Calculated properties

AgAsSe<sub>2</sub> (R-3m, #166) / HSE06 hybrid DFT / calculated band gap 0.37 eV [measured: AgAsSe2 (rocksalt (B1), Fm-3m): band gap = 0.9 eV]
NaV4O5 (P1) / r²SCAN+U / calculated band gap 0.59 eV